- HfZrO4 (Pc), N on O's site next to a vacancy of O, polar orthorhombic phase, Hf and Zr in alternate (001) planes, charge -1, on the O site with 2 Hf at 2.12 to 2.24 Å and 2 Zr at 2.15 to 2.26 Å and the O site with 2 Hf at 2.13 to 2.25 Å and 2 Zr at 2.13 to 2.26 Å: DFT-r2SCAN (remark: such values missed their lab check, which had only other elements) initial-state Zr 3d binding-energy shift from the perfect crystal (one atom 3.0 Å from the defect's centre) -0.68 eV, initial-state Zr 3d binding-energy shift from the perfect crystal (mean over 2 atoms 3.1 Å from the defect's centre, the lower in value of 2 sorts there) -0.46 eV, initial-state Zr 3d binding-energy shift from the perfect crystal (one atom 3.1 Å from the defect's centre, the higher in value of 2 sorts there) -0.31 eV
- monoclinic ZrO$_{2}$, (V$_\text{O}$–V$_\text{Zr}$) defect complex, net charge -2, at the O lattice position having 3 Zr atoms 2.05 to 2.16 Å away: DFT-r2SCAN (remark: such values missed their lab check, which had only other elements) initial-state Zr 3d binding-energy shift from the perfect crystal (one atom 2.7 Å from the defect's centre) -0.47 eV, initial-state Zr 3d binding-energy shift from the perfect crystal (one atom 3.2 Å from the defect's centre) -0.07 eV, initial-state Zr 3d binding-energy shift from the perfect crystal (mean over 2 atoms 3.8 Å from the defect's centre) -0.70 eV, initial-state Zr 3d binding-energy shift from the perfect crystal (one atom 4.3 Å from the defect's centre) -0.55 eV